Calculated properties

ordered Sn0.1Si0.4Ge0.5 (R3m), neutral vacant Ge site (VGe) (site 2 of 5), 30-atom cell, from the pure elements | SevenNet-l3i5 (machine-learned potential) | E_form 1.89 eV
Ti2NiAl3, (10-10)-oriented slab, about 9 Å thick (on the ordered crystal's own axes), with Pt for the outermost Al | HSE06 | density of states within about 0.2 eV of the Fermi energy 0.319 states/eV per atom | spin polarisation of the electronic states near the Fermi level 5.78 % | maximum local spin moment 1.056 μB
Ta8Pt (I4/mmm), neutral H interstitial, 27-atom cell | r2SCAN | density of states within about 0.4 eV of the Fermi energy 0.717 states/eV per atom
Sc2InAl5N8 (Pm), neutral vacant Al site (VAl) (site 2 of 5), 32-atom cell | r2SCAN | mean outward NN displacement Δr around the defect 0.225 Å | displacement d_max of the most displaced host atom 0.251 Å
TaMo3S7Se (P3m1), Br substituting for S (site 3 of 7), 1 in 28 | v2-sregTM | density of states within about 0.4 eV of the Fermi energy 0.129 states/eV per atom
K3MoO3F3 (R3), Cl substituting for O, 1 in 12 | HSE06 (remark: doubtful: two programs disagree under PBEsol) | maximum local spin moment 0.494 μB
GaAl4P4As (Imm2), (100) face, 7.8 Å film | HSE06 | calculated direct gap E_g,dir 2.094 eV
ZrNb3V8 (P3m1), Fe substituting for vanadium (Fe_V) (site 2 of 4), 1 in 24 | LDA | density of states within about 0.4 eV of the Fermi energy 1.130 states/eV per atom
MgPtO3 (R3c), In substituting for Mg (InMg), 1 in 8 | PBEsol+U (remark: doubtful) | net spin magnetization integrated over the cell 0.401 μB | maximum local spin moment 0.032 μB
Ga3AlN2Sb2 (P1) | r2SCAN+SOC | density of states within about 0.4 eV of the Fermi energy 0.158 states/eV per atom
SrCF (C2/m) | PBEsol | G_VRH 14.00 GPa | modulus of elasticity (Hill average) 38.79 GPa | Poisson's ratio from the Hill-averaged bulk and shear moduli 0.385 | longitudinal acoustic velocity (polycrystalline average) 4.441 km s⁻¹ | transverse elastic wave velocity in the polycrystal 1.918 km s⁻¹
GeCu2O4 (C2/c), vanadium substituting for Ge, 1 in 4 | HSE06 (remark: doubtful) | net spin magnetization integrated over the cell 0.002 μB | maximum local spin moment 0.715 μB
CsYZnSe3 (Cmcm), N substituting for Se (NSe) (4-fold site), 1 in 18 | r2SCAN (remark: doubtful: the moment doesn't fit the electron count, so bands are partly filled on this k-mesh) | net spin magnetization integrated over the cell 0.528 μB | maximum local spin moment 0.093 μB
La3RuTe (C2/m) | PET-OMat-S (machine-learned potential) | G_VRH 17.73 GPa | modulus of elasticity (Hill average) 46.42 GPa | Poisson's ratio from the Hill-averaged bulk and shear moduli 0.309 | longitudinal acoustic velocity (polycrystalline average) 3.025 km s⁻¹ | transverse elastic wave velocity in the polycrystal 1.590 km s⁻¹ | elastic Debye temperature θ_D 169.3 K
As2Se5 (Fdd2), I substituting for Se (ISe) (next to 1 As and 1 Se), 1 in 20 | PBEsol | average distance from the impurity site to the 2 nearest atoms 2.981 Å | per-atom volume change ΔV/V_0 -0.494 %
CdSiN2 (Pna21), C substituting for N (CN) (site 2 of 2), 1 in 16 | HISS (remark: doubtful) | calculated maximum bandgap in the neighbourhood of the Fermi energy 1.836 eV
ScVO3 (R-3) | CHGNet 0.3.0 (machine-learned potential) | atomic volume 11.4 A^3/atom
MnAl (Pm-3m), Mo substituting for Mn (MoMn), 1 in 16 | r2SCAN+rVV10 | density of states within about 0.4 eV of the Fermi energy 0.516 states/eV per atom | spin polarisation of the electronic states near the Fermi level -42.00 % | net spin magnetization integrated over the cell 50.39 μB | maximum local spin moment 3.481 μB
Ti6HfCN6 (R3m) | PBEsol | c33 515.2 GPa | c44 219.9 GPa | Poisson's ratio from the Hill-averaged bulk and shear moduli 0.221
AgGa3Al (P63mc), neutral Ga-on-Ag antisite (GaAg), 40-atom cell | PBEsol (remark: doubtful) | density of states within about 0.4 eV of the Fermi energy 0.333 states/eV per atom
Cs4Cu2SbBi (Amm2), neutral vacant Sb site (VSb), 32-atom cell | r2SCAN+D3(BJ) | net spin magnetization integrated over the cell 0.987 μB | maximum local spin moment 0.035 μB
AlCl3, Zn substituting for Al (ZnAl) in a sheet, 1 in 8 | r2SCAN | substitution energy 4.10 eV
AsSb4P (Cm) | LDA (remark: doubtful: it includes the strain energy of another functional's geometry) | ΔH_mix relative to AsP5 (Cm) and AsSb5 (Cm) 11.73 meV atom⁻¹
Au3Ag (Pmm2), neutral Au-on-Ag antisite (AuAg), 32-atom cell, Ag-rich | SCAN (remark: doubtful: it includes the strain energy of another functional's geometry) | E_form 0.23 eV
HgGeSb2 (I-42d), (110) face, 9.0 Å film | r2SCAN+SOC (remark: doubtful: it includes the strain energy of another functional's geometry) | γ_surf 0.42 J/m^2
Mg3Pt12Bi (P4/mmm), neutral vacant Pt site (VPt) (site 5 of 5), 32-atom cell | HSE06 | density of states within about 0.4 eV of the Fermi energy 0.531 states/eV per atom
Ru2Al3 (I4/mmm) | HISS | density of states within about 0.4 eV of the Fermi energy 0.182 states/eV per atom
PtSnTa2Se8 (P3m1) | HSE06+D3(BJ) | density of states within about 0.4 eV of the Fermi energy 0.245 states/eV per atom
ordered CdS0.5Se0.5 (I-42d), neutral He interstitial (He_i), 40-atom cell, from the pure elements | r2SCAN | E_form 0.46 eV
YMnRuC2 (I-4m2), Co substituting for Ru (CoRu), 1 in 5 | PBEsol | substitution energy -0.96 eV
In4NP3, (11-20)-oriented slab, about 10 Å thick | PBEsol | ionization potential 5.20 eV
Ba5Au2O8 (I4/mmm), neutral vacant O site (VO), 30-atom cell, from the pure elements | LDA (remark: doubtful: it includes the strain energy of another functional's geometry) | E_form 2.90 eV